DFT results

| Crystal | Functional | Remark | Valence band maximum relative to the vacuum level [eV] |
|---|---|---|---|
| Si0.5Ge0.5(100), with OH on each dimer's Si and H on its Ge, on alternate sides of the row | r2SCAN+rVV10 | one random arrangement of the alloy; a thin slab's edges, which may be those of its other face | -4.68 |